At the r2SCAN level, SnOsS (Pmn21) shows a formation enthalpy of -0.2 eV atom⁻¹.
At the r2SCAN level, barium metatantalate (P-31m, trigonal) shows a formation enthalpy of -3.3 eV atom⁻¹.